DFT results

Q: What does r2SCAN give for Zr₄Nb₂C₃As₃ in C2/c, no. 15?
A: The density of electronic states at ε_F is 0.30 per eV per atom.

Task: estimate the r2SCAN result for Y₄Si₃ in I-43d, no. 220.
Answer: density of electronic states at ε_F 0.066 per eV per atom

Task: estimate the r2SCAN result for SrPtAu₁₁ in C2/m, no. 12.
Answer: density of electronic states at ε_F 0.27 per eV per atom

Q: What does r2SCAN give for Zr₃NiIrAuZn₃ in P-6, no. 174?
A: The density of electronic states at ε_F is 0.53 per eV per atom.

Q: What does r2SCAN give for YZr₅Al₃ in P6₃/mcm, no. 193?
A: The density of electronic states at ε_F is 0.75 per eV per atom.

Task: estimate the r2SCAN result for Ce in Cmcm, no. 63.
Answer: density of electronic states at ε_F 2.09 per eV per atom

Q: What does r2SCAN give for Fe2NiIr in Cmmm?
A: The density of electronic states at ε_F is 0.63 per eV per atom.

Q: What does r2SCAN give for CrFe2Ni in I-4m2?
A: The density of electronic states at ε_F is 0.66 per eV per atom.

Task: estimate the r2SCAN result for Sr₇Os₄O₁₉ in C2/m, no. 12.
Answer: density of electronic states at ε_F 0.28 per eV per atom

Task: estimate the r²SCAN+rVV10 result for SrCa₃Pd₂ in C2/m, no. 12.
Answer: density of electronic states at ε_F 0.48 per eV per atom

Q: What does r2SCAN give for V-phase Ti₄Ni₄Si₇?
A: The density of electronic states at ε_F is 0.51 per eV per atom.

Task: estimate the r2SCAN result for Ba12MgAu5 in Immm.
Answer: density of electronic states at ε_F 0.82 per eV per atom